First-principles data

OH⁻-mediated Si–O bond scission in the SiO2 model cluster Si(OSiH3)(OH)2-OSiH3 in water, associative pathway, 2 additional explicit waters, etchant concentration 1 mol/L | ωB97M-V/SMD//B3LYP-D4 (remark: this method missed its lab check; the change with temperature is unreliable) | Gibbs energy barrier at 80 °C (largest rise from the reactants or any minimum reached first) 54.9 kJ/mol | log10 of the Eyring rate per bond in s⁻¹ (80 °C, 1 mol/L of etchant) 4.7
Al8SbAs7 [F-43m], interstitial C, an ordered alloy | hybrid DFT (HSE06) (remark: a lower state may be missing; this method missed its lab check) | transition level above valence band (+1/0) 0.30 eV | transition level below conduction band (+1/0) 1.37 eV | transition level above valence band (0/-1) 1.32 eV | transition level below conduction band (0/-1) 0.35 eV
β-phase Si3N4 (0001) surface functionalized with OH at 6.0 groups/nm² and NH at 6.0 groups/nm², etch step (*N)2Si(OH)2 + H2O(g) → (*N)Si(OH)3 + *NH (H2O breaking the Si-N back bond; once the site has reacted with 1 H2O; the site also has a dative bond to *NH2), lateral cell size: 1.50 nm² | RPBE//r²SCAN+rVV10 (remark: r2SCAN+rVV10 missed its lab check on barriers; a higher saddle may lie on the way; includes the relief of any strain from the step before; the surface is metastable, as it has a lower form) | activation barrier (from the adsorbed state) 1.46 eV | transition-state energy (relative to the separated reactants) 0.98 eV
hafnium zirconate (HfZrO4) [Pc], Al_Zr-H_i pair, total magnetic moment 1 μB for q = -1 and 0 μB for q = -2, metastable configuration at q = -2 | DFT (r2SCAN) (remark: one charge is never the lowest (negative U); one charge would lose its carrier to a band; from an extrapolated curve; such values missed their lab check) | relaxation energy (charge -2, from the geometry of charge -1) 0.62 eV | Huang Rhys factor (charge -2, from the geometry of charge -1) 16
(Ge, Ce) co-doped monoclinic Hf0.5Zr0.5O2 (P21/c) with 3.12% Ge and 3.12% Ce on the cation sites, zero pressure, one Hf15Zr15GeCeO64 SQS | DFT (r2SCAN) | mean static permittivity (at fixed strain) 19.5 | lowest principal static permittivity (at fixed strain) 16.4 | middle principal static permittivity (at fixed strain) 19.9 | highest principal static permittivity (at fixed strain) 22.1
sinoite (disilicon dinitride oxide), Al_Si-Al_Si pair, charge 0, spin 1, about C1 symmetry, nucleus: O with 2 Si at 1.61 to 1.64 Å, 4.54 Å from the atom with the most spin | hybrid DFT (HSE06) | principal ¹⁷O hyperfine value (smallest in size) -2.72 MHz | principal ¹⁷O hyperfine value (middle in size) -2.75 MHz | principal ¹⁷O hyperfine value (largest in size) -9.48 MHz | core-polarization part of the isotropic ¹⁷O hyperfine coupling 1.66 MHz
the gas-phase protolysis Cu(acac)2 + H2O2 → Cu(acac)(OOH) + Hacac, Hacac: acetylacetone (enol), acac: acetylacetonate | ωB97X-D3(BJ) | reaction entropy at 298 K and 1 bar 34.4 J/(mol K) | zero-point contribution to the reaction enthalpy 1.4 kJ/mol
bare TiC(100), ordered monolayer of the carboxylic acid C13H26O2 (R-COOH → RCOO* + ½ H2, R = dodecyl), 3.57 molecules per nm², 1 per cell | optB88-vdW on rev-vdW-DF2 geometries (remark: not checked against measurements; noisy by about 0.05 eV) | work function of the uncoated surface 4.71 eV
SrO [Fm-3m], (210) surface, 16.2 Å slab, with a stepped cut in a cell of 5.16 × 11.54 Å | DFT (r2SCAN) (remark: may depend on the slab's thickness; on a k-mesh that may miss the band edges) | theoretical band gap of the slab (with its surface states) 2.78 eV
bare TiSi2 (001) substrate (C54 phase), F atom (in F4Ta; bonded to Ta; one of 2 alike) of reacted TaF5 (split into F4Ta (on Si and Ti) and F (on Ti)), θ = 0.64 nm⁻² | r²SCAN ΔSCF on r²SCAN+rVV10 geometries (remark: its lab check passed, but had no case like this; the thin slab distorts; the surface is metastable, as it has a lower form; other products may be lower) | core-level F 1s binding energy (from the Fermi level, calibrated to one measured line) 684.57 eV
CH2CO adsorbed on the Rh(100) surface | RPBE//rev-vdW-DF2 (remark: the same calculation in rev-vdW-DF2 missed its lab check on binding energies) | harmonic free energy of adsorption at 10 Pa (200 °C) 0.16 eV | harmonic free energy of adsorption at 10 Pa (300 °C) 0.44 eV | harmonic free energy of adsorption at 10 Pa (400 °C) 0.72 eV
zinc-blende boron monophosphide [F-43m], B-site vanadium | DFT (r2SCAN) | unpaired electrons (charge +1) 1 | unpaired electrons (charge 0) 2 | local moment on the V atom (charge +1, in its PAW sphere) 0.99 μB | local moment on the V atom (charge 0, in its PAW sphere) 1.67 μB
wurtzite aluminium nitride, C_N-S_N pair, charge +1, spin 1/2, about Cs symmetry, nucleus: Al with 3 N at 1.85 to 1.86 Å and 1 S at 2.21 Å, 3.15 Å from the atom with the most spin | r²SCAN on HSE06 geometries | quadrupole coupling eQVzz/h of ²⁷Al 11.9 MHz | net spin on the atom (in its Voronoi cell) 0.001 electrons
initially bare TiN(100), then modified (N replaced by 2 O: 8.4 per nm²), recoil ejection of Ti from the surface, kick along the outward normal to the Ti atom, which has 4 Ti-O bonds to the surface and lies 0.61 Å below the highest atom, 0.71 nm² cell at 0 K | r²SCAN molecular dynamics (remark: not checked against measurements; the free atom's calculated spin isn't the real one's) | threshold recoil energy 15.1 eV | ratio of the threshold recoil energy to the frozen-atom removal energy 1.00
Si-substituted AlP (F-43m, 3.12% Si occupancy on the Al site, 7.6×10²⁰ cm⁻³), neutral dopants on a regular lattice, r2SCAN cell of the dopant-free crystal, SOC off | LAK on r²SCAN geometries (remark: the same calculation in HSE06 missed its lab check) | optical effective mass (undoped host with as many electrons in rigid bands) 0.450 m_e | unscreened plasma energy (undoped host with as many electrons in rigid bands) 1.53 eV
reaction Ru(chd)(CO)3* → Ru(cyclo[CH2CHCHCHCHCH])(CO)3* + H* on Ru/Si-terminated CsCl-type RuSi(110), chd: 1,3-cyclohexadiene | harmonic transition-state theory on r²SCAN+rVV10//rev-vdW-DF2 (remark: the same calculation in rev-vdW-DF2 missed its lab check on barriers; an adsorbate's ring lies on the surface, and has nearly left its metal; the barrier may be too low, as DFT didn't follow the whole path; the barrier may be far too high, as the path may not begin at the reactant's lowest pose) | log10 of the backward rate constant in s⁻¹ (300 °C, per site at unit coverages) -4.3